LaHO2 in P21/m by r2SCAN meta-GGA -> average distance from the O site to its first coordination shell 2.131 Å